Computed values

compound & symmetry & case & method & remark & density of states within about 0.2 eV of the Fermi level [states/eV per atom] \\
\hline
Ca$_{2}$MgAg$_{3}$(10$\bar{1}$0) surface & P$\bar{3}$m1, #164 & 13.0 Å thin film & vdW-DF2 & doubtful & 0.565 \\